Simulation summary

[DFT-PBEsol] FeCo2Pt3 (P4/mmm): average DOS within approximately ±0.2 eV of the Fermi level = 1.029 states/eV per atom, spin polarization near the Fermi level = -59.90 %, arithmetic mean of the Voigt and Reuss shear moduli = 118.6 GPa, E_VRH = 306.6 GPa, elastic stiffness coefficient c11 = 469.6 GPa, elastic stiffness coefficient c12 = 106.9 GPa
[DFT-r2SCAN] (110)-oriented fluorite-type CoSi2 surface, 7.5 Å slab: average DOS within approximately ±0.2 eV of the Fermi level = 0.585 states/eV per atom
[DFT-PBEsol] TaV (Cmmm), (100) surface, 6.4 Å film: average DOS within approximately ±0.2 eV of the Fermi level = 1.648 states/eV per atom
[DFT-PBE] frohbergite (FeTe2), (010) slab, 15.4 Å slab: average DOS within approximately ±0.2 eV of the Fermi level = 0.604 states/eV per atom, spin polarization near the Fermi level = -51.79 %, largest local spin magnetic moment μ_spin = 1.743 μ_B
[DFT-PBE] (100)-oriented rutile-type IrO2 surface, 9.1 Å slab: average DOS within approximately ±0.2 eV of the Fermi level = 0.766 states/eV per atom
[DFT-PBE] ZrTiCu2 (P4/mmm), (110) surface, 4.4 Å film: average DOS within approximately ±0.2 eV of the Fermi level = 1.460 states/eV per atom, spin polarization near the Fermi level = 6.92 %, largest local spin magnetic moment μ_spin = 0.460 μ_B
[DFT-PBE] (010)-oriented MnNiP surface (Pnma), 3.4 Å slab: average DOS within approximately ±0.2 eV of the Fermi level = 0.716 states/eV per atom, spin polarization near the Fermi level = -13.56 %, largest local spin magnetic moment μ_spin = 3.265 μ_B
[rSCAN] FeNiAs4 (R-3m), (11-20) surface, 4.1 Å film (remark: doubtful): average DOS within approximately ±0.2 eV of the Fermi level = 0.730 states/eV per atom